Calculated properties

## cubic ordered BaZr<sub>0.75</sub>Ti<sub>0.25</sub>O<sub>3</sub> in Im-3m, no. 229
GGA-PBEsol results
volumetric mass density: 6.270 g/cc
nearest-neighbor distance averaged over all atoms: 2.213 angstrom
lattice constant a: 8.257 angstrom
mean bond length at the Ti site for 6-fold coordination: 2.000 angstrom
mean bond length at the Zr site for 6-fold coordination: 2.086 angstrom

## orthorhombic HfSn<sub>3</sub>O<sub>8</sub> in Immm, no. 71
r²SCAN results
volumetric mass density: 7.494 g/cc
nearest-neighbor distance averaged over all atoms: 2.065 angstrom
lattice constant a: 6.419 angstrom
b lattice parameter: 6.752 angstrom
unit-cell edge length c: 6.775 angstrom
mean bond length at the Sn site for 6-fold coordination: 2.072 angstrom

## SnGeSb4Te2S6 in Cm
rev-vdW-DF2 results
volumetric mass density: 5.139 g/cc
nearest-neighbor distance averaged over all atoms: 2.706 angstrom
lattice constant a: 26.18 angstrom
b lattice parameter: 4.027 angstrom
unit-cell edge length c: 6.911 angstrom
∠(a, c) of the conventional cell: 92.87 °

## monoclinic ordered Sc<sub>0.25</sub>Ga<sub>0.25</sub>Al<sub>0.5</sub>N in P2/m, no. 10
GGA-PBE results
volumetric mass density: 4.874 g/cc
nearest-neighbor distance averaged over all atoms: 2.080 angstrom
mean bond length at the Sc site for 6-fold coordination: 2.193 angstrom
mean bond length at the Ga site for 6-fold coordination: 2.162 angstrom

## SrPbLa4O8 in Amm2
GGA-PBE results
volumetric mass density: 6.446 g/cc
nearest-neighbor distance averaged over all atoms: 2.409 angstrom
lattice constant a: 11.69 angstrom
b lattice parameter: 3.609 angstrom
unit-cell edge length c: 11.95 angstrom
mean bond length at the Sr site for 2-fold coordination: 2.465 angstrom

## AlGaCO in Pm
PBE+D3(BJ) results
volumetric mass density: 4.312 g/cc
nearest-neighbor distance averaged over all atoms: 1.922 angstrom
lattice constant a: 5.526 angstrom
b lattice parameter: 3.260 angstrom
unit-cell edge length c: 5.689 angstrom
∠(a, c) of the conventional cell: 110.4 °

## monoclinic ordered Cd<sub>0.5</sub>Hg<sub>0.5</sub>S in Cm, no. 8
GGA-PBEsol results
volumetric mass density: 6.228 g/cc
nearest-neighbor distance averaged over all atoms: 2.530 angstrom
lattice constant a: 7.178 angstrom
b lattice parameter: 12.44 angstrom
unit-cell edge length c: 6.759 angstrom
∠(a, c) of the conventional cell: 90.00 °

## Co2CuAg in Pmm2
LDA results
volumetric mass density: 10.07 g/cc
nearest-neighbor distance averaged over all atoms: 2.468 angstrom
mean bond length at the Ag site for 12-fold coordination: 2.578 angstrom
mean bond length at the Cu site for 12-fold coordination: 2.552 angstrom

## TiSnP2N6 in Imm2
GGA-PBE results
volumetric mass density: 3.804 g/cc
nearest-neighbor distance averaged over all atoms: 1.724 angstrom
lattice constant a: 5.436 angstrom
b lattice parameter: 5.824 angstrom
unit-cell edge length c: 8.618 angstrom
mean bond length at the Ti site for 5-fold coordination: 1.991 angstrom

## monoclinic Cu<sub>2</sub>CdSnTeS<sub>3</sub> in Cm, no. 8
GGA-PBEsol results
volumetric mass density: 5.319 g/cc
nearest-neighbor distance averaged over all atoms: 2.372 angstrom
mean bond length at the Te site for 4-fold coordination: 2.655 angstrom
mean bond length at the S site for 4-fold coordination: 2.401 angstrom

## monoclinic VW<sub>2</sub>Si<sub>3</sub>Ge<sub>3</sub> in Cm, no. 8
GGA-PBEsol results
volumetric mass density: 9.577 g/cc
nearest-neighbor distance averaged over all atoms: 2.588 angstrom
lattice constant a: 12.13 angstrom
b lattice parameter: 4.567 angstrom
unit-cell edge length c: 4.601 angstrom
∠(a, c) of the conventional cell: 101.4 °

## tetragonal NbSb<sub>5</sub>O<sub>6</sub> in I4/mmm, no. 139
GGA-PBEsol results
volumetric mass density: 6.798 g/cc
nearest-neighbor distance averaged over all atoms: 2.186 angstrom
lattice constant a: 6.442 angstrom
unit-cell edge length c: 9.390 angstrom
mean bond length at the Nb site for 4-fold coordination: 2.002 angstrom
mean bond length at the Sb site for 4-fold coordination: 2.367 angstrom